Crystal & Space group & Method & Result \\
\hline
RbNaZrCl6 & P-31c & r²SCAN+rVV10 & in-plane (ab) hole effective mass 26 mₑ; m_h* along c 24 mₑ \\
Ti8C4N & R-3m & r²SCAN & nearest-neighbour Ti–C distance 2.09 Å; nearest-neighbour Ti–N distance 2.14 Å \\
La2ScSnO & P4/mmm & r²SCAN & logarithmic derivative of the magnetic moment with respect to volume 13.6; bulk modulus (K) 68.4 GPa \\
C5H9N5S & P21/c & r²SCAN+rVV10 shifted to the HSE06 gap & long-wavelength refractive index 1.84; high-frequency dielectric constant 3.39; real part of the complex refractive index at 589 nm 1.89; long-wavelength Δn 0.214; optical birefringence at 589 nm 0.243; V_d 24 \\